{"formula": "non-crystalline Ga-Zn oxide of metal composition Ga:Zn = 2:1", "case": "O atom (of a hydroxyl; neighbours Ga at 1.93 Å (which has 5 O), Zn at 2.18 Å (5 O), Zn at 2.24 Å (5 O); H at 0.971 Å; 0.97 Å from the defect) at interstitial H (charge +1; as a hydroxyl; nearest metals Ga at 2.3 Å, Zn at 2.6 Å, Zn at 2.6 Å, Ga at 3.0 Å and Zn at 3.3 Å)", "xc": "LAK with a full core hole on r²SCAN geometries", "remark": "such values missed their lab check; a learned potential made the glass", "O K-edge XAS onset shift vs. the same atom in the defect-free structure [eV]": 1.93, "O K-edge NEXAFS centroid shift referenced to the same atom without the defect [eV]": 0.89}
{"formula": "vanadium carbide", "sg": "Fm-3m", "case": "V_C–F complex", "xc": "PBEsol on rescaled r²SCAN geometries", "remark": "not checked against measurements; run without spin, though r2SCAN would give the crystal moments", "common logarithm of the vacancy content per matrix atom that puts half of the F in F–vacancy complexes at 100 °C": -32.8, "common logarithm of the vacancy content per matrix atom that puts half of the F in F–vacancy complexes at 400 °C": -18.0, "common logarithm of the vacancy content per matrix atom that puts half of the F in F–vacancy complexes at 800 °C": -11.1}
{"formula": "amorphous Ga-Zn oxide (Ga:Zn = 1:2)", "case": "Ga atom (bonded to 4 O; 3.42 Å from the defect) at an O vacancy holding one H (charge +1; as H on metal; the missing O was bonded to 4 Zn; nearest metals Zn at 1.7 Å, Zn at 1.9 Å, Zn at 2.1 Å, Zn at 2.4 Å and Zn at 3.4 Å)", "xc": "HSE06 on r²SCAN geometries", "remark": "such values missed their lab check; a learned potential made the glass; the sign means little, as η is near 1", "⁷¹Ga NMR quadrupolar coupling parameter C_Q [MHz]": 12.2}
{"formula": "bixbyite In2O3", "sg": "Ia-3", "case": "Ga on In's site next to N on O's site, charge +2, spin 1/2, on the In site with 6 O at a mean 2.19 Å, about C1 symmetry, nucleus: O with 1 Ga at 2.05 Å and 3 In at 2.16 to 2.20 Å, 2.92 Å from the atom with the most spin", "xc": "HSE06 hybrid DFT", "Np↑ − Np↓ in the atom's PAW sphere [electrons]": 0.016}
{"formula": "initially bare Si(100), with buckled dimers (p(2×2)), then modified (added Cl: 10.2 per nm²)", "case": "recoil ejection of Si from the surface, kick along the outward normal to the Si atom and not to its ligands, which has 1 Si-Si and 3 Si-Cl bonds to the surface or its ligands and lies 1.03 Å below the highest atom, 1.18 nm² cell at 0 K", "xc": "r²SCAN+rVV10 on r²SCAN geometries", "remark": "the same calculation in r2SCAN missed its lab check on differences between elements' cohesive energies", "energy cost of removing a neutral silicon atom with all atomic positions fixed [eV]": 12.95}
{"formula": "Wulff shape of α-PbO2-type (Pbcn) GeO2", "case": "bare, built from the faces (001), (100), (110)", "xc": "r²SCAN+rVV10", "remark": "not checked against measurements", "area share of the (110) faces [%]": 65, "area share of the (001) faces [%]": 33, "area share of the (100) faces [%]": 2}
{"formula": "Ir segregated at the Σ3 (111)[1-10] symmetric tilt grain boundary in fcc Cu", "case": "solute on the Cu site 2.1 Å away from the interface plane, boundary area of 0.66 nm² per solute atom", "xc": "r2SCAN meta-GGA", "remark": "this method missed its lab check", "segregation energy ΔE_seg from a bulk Cu substitutional site (negative if bound) [eV]": 0.04}
{"formula": "AlOs", "sg": "Pm-3m", "case": "K diffusion by exchange with a vacancy, Os-site species + V_Os pair, chemical-potential range cut off by elemental precipitation or spontaneous vacancies, stability against other compounds not imposed", "xc": "optB86b-vdW on r²SCAN geometries", "remark": "the same calculation in r2SCAN missed its lab check; an upper bound; diffusion in real samples may be far faster", "Ea for diffusion, equilibrium cv, Os-rich [eV]": 3.71, "Ea for diffusion, equilibrium cv, Al-rich [eV]": 2.97}
{"formula": "PtAl2", "sg": "Fm-3m", "case": "fluorite-type structure, in shear on (001) along [110], other stresses relaxed", "xc": "r2SCAN meta-GGA", "remark": "past the first instability in r2SCAN", "length of the most stretched Al–Al bond at 10.5% shear strain [Å]": 3.101, "length of the most stretched Al–Al bond at 14% shear strain [Å]": 3.164, "length of the most stretched Al–Al bond at 17.5% shear strain [Å]": 3.234, "length of the most stretched Al–Al bond at 21% shear strain [Å]": 3.304, "length of the most stretched Al–Al bond at 24.5% shear strain [Å]": 3.372, "length of the most stretched Al–Al bond at 28% shear strain [Å]": 3.440}
{"formula": "Sr,Nb-codoped polar orthorhombic ZrO2 (Pca2₁) with 3.12% Sr and 6.25% Nb on the cation sites", "case": "zero stress, single Zr29Nb2SrO64 SQS, homogeneous polarization switching via Pbcm, O ions crossing the cation planes", "xc": "DFT (PBEsol)", "remark": "not checked against measurements", "energy barrier for polarization reversal [meV per formula unit]": 124.0, "energy of the polarization-reversed state with respect to the starting state, for a fixed dopant arrangement [meV per formula unit]": -0.6, "spontaneous polarization Ps (half the switched charge along c) [μC/cm2]": 66.1}
{"formula": "titanium nitride", "sg": "Fm-3m", "case": "Nb-for-Ti substitution", "xc": "r2SCAN meta-GGA", "Nb Bader charge [e]": 1.91, "μ(Nb) [μB]": 0, "shortest niobium-nitrogen distance [Å]": 2.16}
{"formula": "4H-SiC(0001) slab whose top Si atoms each carry one OH", "case": "ordered monolayer of the aminosilane C15H33NSi (O-H* + R-SiMe2(NMe2) → O-SiMe2R* + HNMe2, R = undec-10-enyl), 3.05 × 10¹⁴ molecules/cm², 1 per cell", "xc": "r²SCAN+rVV10 on rev-vdW-DF2 geometries", "remark": "this kind of calculation missed its lab check; on the hexagonally stacked one of this polytype's two terraces; such changes were mostly too negative; the uncoated slab has two close forms, which differ in work function; the reference surface relaxed to a lower form", "ΔWF upon coating (vacuum-level offset, band bending not included) [eV]": 0.04}
{"formula": "surface formed by adsorbing 8.7 HCl per nm² on hydroxylated MgO(111) with 13.1 bridging OH groups per nm²", "case": "0.92 nm² surface cell", "xc": "r²SCAN+rVV10", "remark": "a rebuilt layer, which a real surface needn't reach; from a provisional projection", "average ICOHP of the H-O bonds for added H coordinated to 1 O [eV]": -8.95, "mean ICOBI per H–O bond, added H with 1 O neighbours": 0.72}
{"formula": "gas-phase dissociation Fe(CO)3(py)⁺ → Fe(CO)2(py) + CO⁺", "case": "py: pyridine", "xc": "ωB97M-V//ωB97X-D3(BJ)", "remark": "not checked against measurements; a ground state's spin is unsure; spin-contaminated", "ΔE_diss(0 K) [eV]": 9.71}
{"formula": "borophosphosilicate glass (BPSG) with 3 B and 2 P atoms per 14 Si atoms (Si28B6P4O75 cell)", "case": "reaction P=O + H2 → P(H)-OH of one molecule with one P=O bond, one typical site, bond length 1.45 Å, first shell of attacked P: O at 1.45, 1.56, 1.56, 1.58 Å, first shell of double-bonded O: 1 P", "xc": "rev-vdW-DF2 on r²SCAN+rVV10 geometries", "remark": "the same calculation in r2SCAN+rVV10 missed its lab check on reaction energies; the glass is a bond-switching model", "product-state energy with the free molecule plus empty glass as the zero of energy (negative = more stable) [eV]": 0.70}
{"formula": "CH3N(CH2)CH2 adsorbed on Al/Cu-terminated θ-CuAl2(101)", "xc": "RPBE//rev-vdW-DF2", "remark": "the same calculation in rev-vdW-DF2 missed its lab check", "formation energy referenced to gas-phase CH4, NH3 and H2 [eV]": 4.32}